Computed values

According to harmonic transition-state theory on optB88-vdW//rev-vdW-DF2, the reaction AlH2(iPr-amd)* → AlH2* + iPr-amd* on Co(0001) (iPr-amd: N,N'-diisopropylacetamidinate) (remark: the same calculation in rev-vdW-DF2 missed its lab check on barriers; only an estimate, as no saddle converged; a reactant or product has no intact minimum; further bonds break past the saddle) has a base-10 logarithm of the forward reaction rate constant in s⁻¹ at 200 °C of -3.2, a base-10 logarithm of the forward reaction rate constant in s⁻¹ at 300 °C of -0.6, a base-10 logarithm of the forward reaction rate constant in s⁻¹ at 400 °C of 1.2 and a base-10 logarithm of the reactive sticking coefficient at 300 °C of -1.6. According to harmonic transition-state theory on rev-vdW-DF2, the reaction Al(CH3)2Cl* → Al(CH3)Cl* + CH3* on Al-terminated θ-CuAl2(001) precovered with 2.2 Me-amd per nm² (1.83 nm² cell, Me-amd: N,N'-dimethylacetamidinate) (remark: this method missed its lab check on clean surfaces' barriers; the layer rearranges into a lower form than its reference; the layer has a lower arrangement that the search missed; the barrier may be too high, as the path starts above the reactants' lowest state; counts from the reactant's rearranged layer; the top may be too high, as its layer is in a higher form than the reactant's; may be too fast, as any rise to the separated fragments isn't counted) has a base-10 logarithm of the forward reaction rate constant in s⁻¹ at 200 °C of 1.7, a base-10 logarithm of the forward reaction rate constant in s⁻¹ at 300 °C of 3.6 and a base-10 logarithm of the forward reaction rate constant in s⁻¹ at 400 °C of 4.9. According to harmonic transition-state theory on optB88-vdW//rev-vdW-DF2, CF3C(O)O* dissociation to CF2C(O)O* + F* at the (100) surface of rhodium (remark: the same calculation in rev-vdW-DF2 missed its lab check on barriers) has a base-10 logarithm of the forward reaction rate constant in s⁻¹ at 200 °C of 1.5, a base-10 logarithm of the forward reaction rate constant in s⁻¹ at 300 °C of 3.5, a base-10 logarithm of the forward reaction rate constant in s⁻¹ at 400 °C of 4.9 and a 300 °C reverse rate constant per site at unit coverages, log10(k/s⁻¹) of 1.3. At the harmonic transition-state theory on rev-vdW-DF2 level, the reaction Si2H6* → 2 SiH3* on Si-terminated CoSi2(111) precovered with 1.3 iPr-amd per nm² (1.49 nm² cell, iPr-amd: N,N'-diisopropylacetamidinate) (remark: this method missed its lab check on clean surfaces' barriers) shows a base-10 logarithm of the forward reaction rate constant in s⁻¹ at 200 °C of 0.2, a base-10 logarithm of the forward reaction rate constant in s⁻¹ at 300 °C of 2.1, a base-10 logarithm of the forward reaction rate constant in s⁻¹ at 400 °C of 3.4, a 300 °C reverse rate constant per site at unit coverages, log10(k/s⁻¹) of -6.9 and a log10 of the unblocked reaction probability per gas-surface encounter at 300 °C (no blocking by the layer) of -10.5. At the harmonic transition-state theory on r2SCAN+rVV10//rev-vdW-DF2 level, dissociation of adsorbed CH3C(CH2)CH3 into CH3C(CH2)CH2* and H* on Al-terminated Ni2Al3(10-11) (remark: the same calculation in rev-vdW-DF2 missed its lab check on barriers) shows a base-10 logarithm of the forward reaction rate constant in s⁻¹ at 200 °C of 1.0, a base-10 logarithm of the forward reaction rate constant in s⁻¹ at 300 °C of 3.1, a base-10 logarithm of the forward reaction rate constant in s⁻¹ at 400 °C of 4.6, a 300 °C reverse rate constant per site at unit coverages, log10(k/s⁻¹) of 1.4 and a base-10 logarithm of the reactive sticking coefficient at 300 °C of -1.1. According to harmonic transition-state theory on rev-vdW-DF2, breakdown of Ir(CH2CHCH2)2 already adsorbed on iridium (100) into Ir(CH2CHCH2)* and CH2CHCH2* (remark: this method missed its lab check on barriers; close to its periodic image, so may depend on the cell's size; an earlier saddle may be higher) has a base-10 logarithm of the forward reaction rate constant in s⁻¹ at 200 °C of 9.8, a base-10 logarithm of the forward reaction rate constant in s⁻¹ at 300 °C of 10.2, a base-10 logarithm of the forward reaction rate constant in s⁻¹ at 400 °C of 10.6 and a 300 °C reverse rate constant per site at unit coverages, log10(k/s⁻¹) of 8.2. At the harmonic transition-state theory on RPBE//rev-vdW-DF2 level, the reaction SiH2I2* → SiH2I* + I* on Si-terminated NbSi2(10-12) precovered with 13.7 Si per nm² (1.53 nm² cell) (remark: the layer has a lower arrangement that the search missed; the reactant is unbound in this method, so this means little) shows a base-10 logarithm of the forward reaction rate constant in s⁻¹ at 200 °C of 7.9, a base-10 logarithm of the forward reaction rate constant in s⁻¹ at 300 °C of 8.7 and a base-10 logarithm of the forward reaction rate constant in s⁻¹ at 400 °C of 9.2. At the harmonic transition-state theory on optB88-vdW//rev-vdW-DF2 level, the reaction Al(N(CH3)2)2(CH3)* → Al(N(CH3)2)2* + CH3* on Al-terminated D023-ZrAl3(110) (remark: the same calculation in rev-vdW-DF2 missed its lab check on barriers; no saddle was found on the path) shows a base-10 logarithm of the forward reaction rate constant in s⁻¹ at 200 °C of 7.9, a base-10 logarithm of the forward reaction rate constant in s⁻¹ at 300 °C of 9.1, a base-10 logarithm of the forward reaction rate constant in s⁻¹ at 400 °C of 9.9, a 300 °C reverse rate constant per site at unit coverages, log10(k/s⁻¹) of 10.0 and a base-10 logarithm of the reactive sticking coefficient at 300 °C of 0.0. At the harmonic transition-state theory on r2SCAN+rVV10//rev-vdW-DF2 level, the reaction Al(C2H5)3Cl* → Al(C2H5)2Cl* + C2H5* on Al/Ru-terminated RuAl(110) (remark: the same calculation in rev-vdW-DF2 missed its lab check on barriers; a bond is so stretched that an adsorbate may be little more than its pieces; the slab's lower magnetic state isn't used) shows a base-10 logarithm of the forward reaction rate constant in s⁻¹ at 200 °C of 6.7, a base-10 logarithm of the forward reaction rate constant in s⁻¹ at 300 °C of 7.8 and a base-10 logarithm of the forward reaction rate constant in s⁻¹ at 400 °C of 8.5. According to harmonic transition-state theory on optB88-vdW//rev-vdW-DF2, the reaction H2* + Cl* → HCl* + H* on Si-terminated HfSi(210) (axes b < c < a) (remark: the same calculation in rev-vdW-DF2 missed its lab check on barriers; freeing the products takes more than this barrier; a reactant or product has no intact minimum) has a log10(k_f/s⁻¹) at 200 °C, per site at unit coverages of -3.6, a log10(k_f/s⁻¹) at 300 °C, per site at unit coverages of -0.7 and a log10(k_f/s⁻¹) at 400 °C, per site at unit coverages of 1.3. According to harmonic transition-state theory on r2SCAN+rVV10//rev-vdW-DF2, the fragmentation of surface-bound SiH(CH3)3 into surface-bound SiH(CH3)2 and CH3 on the (110) face of molybdenum initially covered by 7.1 CH3/nm² (1.12 nm² surface supercell) (remark: the same calculation in rev-vdW-DF2 missed its lab check on clean surfaces' barriers; the layer rearranges into a higher form than its reference, and a lower one may exist; only an estimate, as no saddle converged; may be too fast, as any rise to the separated fragments isn't counted) has a base-10 logarithm of the forward reaction rate constant in s⁻¹ at 200 °C of -11.8, a base-10 logarithm of the forward reaction rate constant in s⁻¹ at 300 °C of -8.1, a base-10 logarithm of the forward reaction rate constant in s⁻¹ at 400 °C of -5.5 and a log10 of the unblocked reaction probability per gas-surface encounter at 300 °C (no blocking by the layer) of -20.7. At the harmonic transition-state theory on optB88-vdW//rev-vdW-DF2 level, Hf(NH3)I4* → HfI4* + NH3* on Hf/N-terminated HfN(100) (remark: the same calculation in rev-vdW-DF2 missed its lab check on barriers; only an estimate, as no saddle converged) shows a base-10 logarithm of the forward reaction rate constant in s⁻¹ at 200 °C of 5.0, a base-10 logarithm of the forward reaction rate constant in s⁻¹ at 300 °C of 6.7, a base-10 logarithm of the forward reaction rate constant in s⁻¹ at 400 °C of 7.9 and a 300 °C reverse rate constant per site at unit coverages, log10(k/s⁻¹) of 5.7.